Crystal  Symmetry  Functional  Result
SnAg₂Se₂S  #36  r2SCAN+rVV10  first-neighbor distance r(Sn–S) 2.49 Å; first-neighbor distance r(Sn–Se) 2.49 Å; first-neighbor distance r(Ag–S) 2.53 Å
Ag₄Mg₆Ba  #187  DFT (r2SCAN)  first-neighbor distance r(Mg–Ag) 2.75 Å; first-neighbor distance r(Ba–Mg) 3.64 Å
Cs2ThBr8  C2/m  r2SCAN+rVV10  smallest bromine–bromine separation d_min 2.40 Å; first-neighbor distance r(Th–Br) 2.84 Å; first-neighbor distance r(Cs–Br) 3.50 Å
Al₂Ca₃N₄  #15  DFT (r2SCAN)  first-neighbor distance r(Al–N) 1.89 Å; first-neighbor distance r(Ca–N) 2.43 Å